Within HSE06 on r²SCAN geometries, an O atom (bonded to 3 Ga; 2.38 Å from the defect) at interstitial H (charge +1; as a hydroxyl; nearest metals Ga at 2.4 Å, Ga at 2.4 Å, Ga at 2.5 Å, Ga at 2.9 Å and Zn at 3.1 Å) in amorphous Ga-Zn oxide (Ga:Zn = 5:1) (remark: such values missed their lab check; a learned potential made the glass) is found to have a C_Q (e²qQ/h) of ¹⁷O of 6.65 MHz. the GeF₃-NH₂ + H2O reaction (aq, Ge–N cleavage, cluster model of oxidized Ge nitride surface) (in neat water with 3 additional explicit waters, associative route) was studied in ωB97M-V/SMD//B3LYP-D4 (remark: this method missed its lab check), where its Eel(reactant complex) − Eel(separated reactants) equals -17.8 kJ/mol, its electronic energy of INT1 (adduct) relative to the isolated reactants equals -67.2 kJ/mol, its ΔE_elec of the H-transfer transition state TS2 vs. separated reactants equals -59.5 kJ/mol, its electronic energy of the second reaction intermediate (adduct) measured from the reactants at infinite separation equals -80.5 kJ/mol, its ΔEel for separated reactants → TS3 (2 H transferred) equals -71.3 kJ/mol and its electronic energy of INT3 (adduct) relative to the separated reactants equals -111.4 kJ/mol. Within r²SCAN+rVV10//rev-vdW-DF2, the reaction SiH3N(CH3)2* → N(CH3)2* + SiH3* on Ni/Si-terminated NiSi(111) precovered with 1.9 dmap per nm² (1.54 nm² cell, dmap: 1-dimethylamino-2-propoxide) (remark: the same calculation in rev-vdW-DF2 missed its lab check on clean surfaces' barriers; an adsorbed state may be short-lived; the layer has a lower arrangement that the search missed) is found to have a barrier height from the adsorbed reactant to the transition state of 0.36 eV. Within r²SCAN+rVV10, the reaction Si-O + HCl → Si-Cl + H-O of one molecule with one Si-O bond in a-SiOCN containing 11 at.% H (Si₄₀O₄₀N₁₈C₁₀H₁₄ cell) (for cleavage of one 1.63 Å bond chosen for its low transition- and final-state energies, with attack on Si bound to 4 O and the leaving O bridging 2 Si at 144°) (remark: this method missed its lab check on reaction energies; the glass is a bond-switching model) is found to have a Gibbs free energy of reaction at 25 °C with each gas at 1 bar of 0.19 eV, a Gibbs free energy of reaction at 400 °C with each gas at 1 bar of 0.76 eV and a Gibbs free energy of reaction at 900 °C with each gas at 1 bar of 1.50 eV. A Ga atom (bonded to 4 O at 1.85 to 1.91 Å) in amorphous oxide of Ga and Zn in the atomic ratio 2:1 (quenched structure 7, no defects) was studied in r²SCAN with semicore states (remark: such values missed their lab check; a learned potential made the glass), where its ⁷¹Ga quadrupolar coupling constant C_Q equals -14.2 MHz. Within PBEsol ΔSCF on r²SCAN+rVV10 geometries, a C atom (in C4H12NSi; bonded to 2 H, N and C; one of 2 alike) of the adsorbed product of the step SiH2(NEt2)2 → SiH2(NEt2)* + NEt2* on bare wurtzite ZnO(10-10) (coverage 0.75 per nm²) (remark: not checked against measurements; the product may have lower forms) is found to have a C 1s binding energy shift relative to the C bonded to 2 H, N and C in SiH2(NEt2)2 vapor of 0.12 eV. Within r²SCAN on HSE06 geometries, a tungsten–strontium defect pair (W_Hf–Sr_Hf) in monoclinic HfO₂ (charge -1, spin 1/2, about C1 symmetry, nucleus: O with 1 W at 1.95 Å and 2 Hf at 2.14 to 2.16 Å, 1.95 Å from the atom with the most spin) is found to have a ¹⁷O CQ of -2.74 MHz and an atomic spin population (Voronoi partitioning) of 0.038 electrons. Ga on Si's site next to S on Si's site in diamond cubic Si (Fd-3m) (net spin 0 μB at charge +1 and 1 μB at charge 0) was studied in DD-r²SCAN, where its donor level (0/+1) above Ev equals 0.90 eV and its donor ionization energy (0/+1) equals 0.25 eV.